{"formula": "amorphous form of InGaZnO₄", "case": "Ga atom (bonded to 5 O at 1.86 to 2.27 Å), defect-free, quenched sample 7", "xc": "HSE06 on r2SCAN geometries", "remark": "such values missed their lab check; a learned potential made the glass", "quadrupole coupling C_Q of ⁷¹Ga [MHz]": 19.4}
{"formula": "hydroxylated ZrO₂(-111) in the monoclinic phase, with 4.5 bridging OH/nm²", "case": "tetrakis(dimethylamido)hafnium adsorbed on a full inhibitor layer of (dimethylamino)trimethylsilane (bound by SiMe3(NMe2) + H* → SiC3H9* + C2H7N; 3.0 per nm²), less one molecule per cell,, 1.33 nm² cell, gas at 10 Pa", "xc": "transition-state theory on r2SCAN+rVV10", "remark": "not checked against measurements; with estimated vibrations", "log10 of the equilibrium fractional coverage by the intact molecule, ignoring reactions (250 °C)": -11.1}
{"formula": "methylated silica glass (SiCOH) with three Si atoms for every two methyl groups (simulation cell Si₂₇C₁₈O₄₅H₅₄)", "case": "reaction Si-CH3 + HBr → Si-Br + CH4 of one molecule with one Si-CH3 bond, at one 1.85 Å bond picked for a low transition state, with the attacked Si bonded to 3 O and 1 C, and the leaving C to 3 H and 1 Si at angles of 110°, 111° and 112° to the bond", "xc": "rev-vdW-DF2 on r2SCAN+rVV10 geometries", "remark": "not checked against measurements; the glass is a bond-switching model", "energy of the molecule beside the bond before it reacts (relative to the free gas and the empty glass) [eV]": -0.31}
{"formula": "H-terminated Si(100)-(2×1) (one H per dimer atom)", "case": "band of the antisymmetric deformation of CH3 bonded to C (2 modes per cell) at the reacting site after the step Si-H* + Hf(NEtMe)4 → Si-NEtMe* + HfH(NEtMe)3, 1.2 nm² cell", "xc": "r2SCAN+rVV10", "remark": "the product may have lower forms", "harmonic wavenumber (intensity-weighted mean) [cm-1]": 1481, "harmonic wavenumber with D in place of H [cm-1]": 1068}
{"formula": "A-lanthanum(III) oxide", "case": "V_La–Hᵢ pair, in its lowest form at each charge", "xc": "DD-r2SCAN", "remark": "not checked against measurements", "lowest principal value of the elastic dipole (positive if it expands the crystal) (charge -2, Fermi level at the valence band top) [eV]": 3.2, "middle principal value of the elastic dipole (positive if it expands the crystal) (charge -2, Fermi level at the valence band top) [eV]": 5.5, "highest principal value of the elastic dipole (positive if it expands the crystal) (charge -2, Fermi level at the valence band top) [eV]": 6.7}
{"formula": "wolfram", "sg": "Im-3m, No. 229", "case": "free-standing wire, 1.28 nm across and running along [110],, 36 atoms per repeat", "xc": "PBEsol on rescaled r2SCAN geometries", "remark": "this method missed its lab check on elements' work functions", "work function [eV]": 4.28}
{"formula": "surface reaction SiSiSi_ads → Si₂_ads + Si_ads on single-crystal Ru(0001)", "xc": "harmonic transition-state theory on rev-vdW-DF2", "remark": "this method missed its lab check on barriers; an adsorbate's atoms are at most weakly bonded to each other", "log10 of the forward rate constant in s⁻¹ (200 °C)": 10.4, "log10 of the forward rate constant in s⁻¹ (300 °C)": 10.8, "log10 of the forward rate constant in s⁻¹ (400 °C)": 11.0, "log10 of the backward rate constant in s⁻¹ (300 °C, per site at unit coverages)": 10.6}
{"formula": "TaBr₅ adsorbed on the α-cristobalite SiO₂ (101) surface (4.9 single silanols nm⁻²)", "case": "coverage 0.61 per nm², intact", "xc": "rev-vdW-DF2//r2SCAN+rVV10", "remark": "the same calculation in r2SCAN+rVV10 missed its lab check", "adsorption energy (negative if bound) [eV]": -0.88}